Calculated properties

According to optB86b-vdW on r²SCAN geometries, Sn migration by the vacancy mechanism in Ti2AlN in P63/mmc (on Al's site, paired with a vacancy of Al) (remark: not checked against measurements; activation energies built on it missed their lab check) has a migration barrier within the (001) plane of 0.71 eV and a peak energy of the highest impurity–vacancy exchange step, measured from the most strongly bound impurity–vacancy pair of 0.60 eV.
At the r²SCAN level, an O atom (bonded to 3 In and 1 Ga; 3.93 Å from the defect) at an O vacancy with one H 2.6 Å away (charge -1; as H on metal; the missing O was bonded to 3 In; the metals nearest to the vacant site are In at 1.9 Å, In at 2.2 Å, In at 2.3 Å, In at 2.9 Å and Zn at 3.2 Å) in amorphous InGaZnO_x (In/Ga/Zn molar ratio 10/1/1) (remark: not checked against measurements; a learned potential made the glass; it may ionize in a larger cell; metals trap two of the electrons, and in HSE06 such forms are almost never as stable as charge +1; without the cell's charged background, about 0.2 eV higher per unit of positive charge; with the core hole its sign may differ) shows an O 1s binding energy shift in the initial-state approximation, relative to the O mean in the pristine film of 0.41 eV and an initial-state O 1s core-level binding energy shift relative to the same atom in the defect-free structure of 0.06 eV.